First-principles data

2H-MoS2, argon at an interstitial site by r²SCAN+rVV10 → Bader charge of the Ar atom in charge state 0 -0.01 e